Computed values

crystal, space group, functional, magnetization M [μB/atom]
BiO2Sc, P63/mmc, r2SCAN+rVV10, 0.00
GaO6SbTi, P212121, r2SCAN+rVV10, 0.00